gas-phase reaction [MoH4]2 → 2 MoH4
functional: PBE0-D3(BJ)
remark: not checked against measurements
dissociation enthalpy at 298 K: 218.5 kJ/mol
reaction entropy at 298 K and 1 bar: 135 J/(mol K)

gas-phase dissociative ionization e⁻ + TaCl3(OEt) → TaCl2(OEt)⁺ + Cl + 2 e⁻
functional: ωB97M-V//ωB97X-D3(BJ)
remark: not checked against measurements
thermochemical threshold energy at 0 K: 11.12 eV

Ga<sub>2</sub>O<sub>3</sub> in the amorphous state, O atom (neighbours Ga at 1.84 Å (which has 4 O), Ga at 1.88 Å (5 O), Ga at 1.95 Å (3 O); 3.14 Å from the defect) at an O vacancy holding one H (charge -1; as H on metal; the missing O was bonded to 3 Ga; nearest metals Ga at 1.6 Å, Ga at 1.6 Å, Ga at 2.1 Å, Ga at 3.3 Å and Ga at 3.4 Å)
functional: DFT (r2SCAN)
remark: not checked against measurements; a learned potential made the glass; metals trap two of the electrons, and in HSE06 such forms are almost never as stable as charge +1; without the cell's charged background, about 0.2 eV higher per unit of positive charge; with the core hole its sign may differ
initial-state O 1s binding-energy shift (relative to its element's mean in the defect-free film): 0.47 eV
initial-state O 1s binding-energy shift (relative to the same atom without the defect): -0.40 eV

solid Rh(C5Me5)(cod), molecular crystal, space group P21/c, 4 formula units per primitive cell, hypothetical packing copied from the Co analogue
functional: rev-vdW-DF2
mean Rh-C bond length: 2.192 Å
shortest intermolecular C-H contact: 2.62 Å
shortest intermolecular H-H contact: 2.17 Å
shortest intermolecular C-C contact: 3.37 Å

SiO<sub>2</sub>/Si(001) (model 3), Si atom (bonded to 3 Si at 2.31 to 2.38 Å; 0.0 Å from the defect's centre; 0.7 Å into the Si from the interface) at a Si dangling bond (backed by three Si, a centre of the Pb family) (charge -1; 0.7 Å into the Si from the interface) in a stack
functional: HSE06 ΔSCF
remark: atoms' shifts narrowly missed their lab check; one small model of the interface; the frozen core made Si's shifts 12% too large in test molecules
core-level Si 2p binding-energy shift (relative to the mean line inside the Si without the defect): -1.56 eV

3C-carborundum [F-43m], S<sub>C</sub>, charge +2, no free-carrier scattering, 1e20 defects/cm³, 300 K, relaxation-time approximation
functional: PBEsol (partly with r2SCAN force constants) + T-matrix and Boltzmann transport
remark: the same calculation in r2SCAN missed its lab check on dopants that give free carriers; the defect's scattering is probably a little low; may not be converged in the phonon mesh
phonon frequency (below which 50% of the heat is carried): 3.7 THz
phonon mean free path (below which 50% of the heat is carried): 910 nm

gaseous ReO2H, name: hydridodioxorhenium
functional: r2SCAN-D4//ωB97X-D3(BJ)
remark: not checked against measurements
anion vertical detachment energy: 2.44 eV

RhAl [Pm-3m], F trapped at a vacancy of Al, F next to 8 Rh and 6 Al, including the vacancy's formation, F taken from F2 gas, removed Al referred to the pure element
functional: DFT (r2SCAN)
remark: not checked against measurements
solution energy (without zero-point energy): 1.41 eV
solution energy (with zero-point energy): 1.40 eV